Computed values

We ran PBEsol on the hcp Ru (112̄3)[11̄00] symmetrical tilt grain boundary containing C (GB solute coverage = 1.21 atoms nm⁻²) (remark: the same calculation in r2SCAN missed its lab check) and found that its minimum segregation energy over all sites, relative to the most stable bulk Ru site (negative if bound) is -1.27 eV.